Calculated properties

Crystal	Case	Functional	Remark	Result
the reaction Ru(cymene)(tmm)* → Ru(CH2C(CH)CH2)(cymene)* + H* on Ru(0001) precovered with 5.0 O per nm²	1.59 nm² cell, cymene: p-cymene, tmm: trimethylenemethane	optB88-vdW//rev-vdW-DF2	the same calculation in rev-vdW-DF2 missed its lab check on clean surfaces' barriers; the barrier may be too low, as DFT didn't follow the whole path; any barrier to entering the layer is left out	Ea,app (from the gas-phase reactant) -0.98 eV
loss of one H atom from adsorbed HCHO to the Ir(111) surface, leaving HCO* and H*, at a CO precoverage of 7.8 per nm²	1.03 nm² cell	optB88-vdW//rev-vdW-DF2	the same calculation in rev-vdW-DF2 missed its lab check on clean surfaces' barriers; the layer rearranges into a higher form than its reference, and a lower one may exist; any barrier to entering the layer is left out; the saddle is mainly another motion than the bond's breaking	Ea,app (from the gas-phase reactant) -0.45 eV
reaction H2O2* → 2 OH* on Rh(111) precovered with 1.3 hfac per nm²	1.57 nm² cell, hfac: hexafluoroacetylacetonate	r2SCAN+rVV10//rev-vdW-DF2	the same calculation in rev-vdW-DF2 missed its lab check on clean surfaces' barriers; any barrier to entering the layer is left out; the saddle is mainly another motion than the bond's breaking; the slab's lower magnetic state isn't used	Ea,app (from the gas-phase reactant) -1.20 eV
reaction Co(acac)2* → Co(acac)* + acac* on Co/Si-terminated CoSi(100) precovered with 3.8 I per nm²	1.56 nm² cell, acac: acetylacetonate	rev-vdW-DF2	this method missed its lab check on clean surfaces' barriers; the surface itself rearranges; the search may have missed a lower arrangement of the layer; a lower path may have been missed; only an estimate, as no saddle converged	Ea,app (from the gas-phase reactant) -1.58 eV
formation of HCO* and OH* from HCOOH* on molybdenum (110) precovered with PF3 at an areal density of 3.6 × 10¹⁴ cm⁻²	1.12 nm² cell	RPBE//rev-vdW-DF2	any barrier to entering the layer is left out	Ea,app (from the gas-phase reactant) -0.48 eV
reaction NiCp(NO)* → Ni(Cp)* + NO* on Ni/Si-terminated NiSi(111) precovered with 2.6 Si per nm²	1.16 nm² cell	r2SCAN+rVV10//rev-vdW-DF2	the same calculation in rev-vdW-DF2 missed its lab check on clean surfaces' barriers	Ea,app (from the gas-phase reactant) -2.11 eV; difference in gas-referenced transition-state energy between the covered and clean surfaces (covered − clean) 0.80 eV
reaction Co(iPr-amd)2* → Co(CH3CH(CH3)NC(CH2)NCH(CH3)CH3)(iPr-amd)* + H* on Si-terminated CoSi2(111) precovered with 4.0 CH3 per nm²	1.49 nm² cell, iPr-amd: N,N'-diisopropylacetamidinate	RPBE//rev-vdW-DF2	may be bound too weakly, as this method favours another spin	Ea,app (from the gas-phase reactant) 2.87 eV
the reaction Ni(iPr-amd)2* → Ni(CH3CH(CH2)NC(CH3)NCH(CH3)CH3)(iPr-amd)* + H* on Al/Ni-terminated NiAl(110) precovered with 2.4 CH3 per nm²	1.64 nm² cell, iPr-amd: N,N'-diisopropylacetamidinate	RPBE//rev-vdW-DF2	any barrier to entering the layer is left out; DFT didn't follow the whole path	Ea,app (from the gas-phase reactant) 2.31 eV
reaction PtCl2(CO)2* → PtCl(CO)2* + Cl* on Si-terminated PtSi(011) (axes b < a < c) precovered with 3.8 CH3 per nm²	1.58 nm² cell	RPBE//rev-vdW-DF2	only an estimate, as no saddle converged; further bonds break past the saddle	Ea,app (from the gas-phase reactant) 0.05 eV
reaction SiH3N(CH3)2* → N(CH3)2* + SiH3* on Si-terminated IrSi(011) (axes b < a < c) precovered with 2.5 CH2CHCH2 per nm²	1.57 nm² cell	r2SCAN+rVV10//rev-vdW-DF2	the same calculation in rev-vdW-DF2 missed its lab check on clean surfaces' barriers; the layer rearranges into a higher form than its reference, and a lower one may exist; the path may rise further; any barrier to entering the layer is left out; only an estimate, as no saddle converged	Ea,app (from the gas-phase reactant) -0.13 eV
the reaction AlH(CH3)2* → Al(CH3)2* + H* on Al-terminated Al3Ti(110) precovered with 15.0 F per nm²	1.4 nm² cell	rev-vdW-DF2	this method missed its lab check on clean surfaces' barriers; the layer has a lower arrangement that the search missed; the saddle has no imaginary mode on a rigid slab; the surface itself rearranges; may include a further rebuilding of the surface; any barrier to entering the layer is left out	Ea,app (from the gas-phase reactant) -0.76 eV
the reaction SiI2* → SiI* + I* on Si-terminated TaSi2(10-12) precovered with 15.7 Si per nm²	1.53 nm² cell	r2SCAN+rVV10//rev-vdW-DF2	the same calculation in rev-vdW-DF2 missed its lab check on clean surfaces' barriers; the barrier may be too high, as the path starts above the reactants' lowest state; counts from the reactant's rearranged layer; the top may be too high, as its layer is in a higher form than the reactant's; the layer is metastable	Ea,app (from the gas-phase reactant) -2.37 eV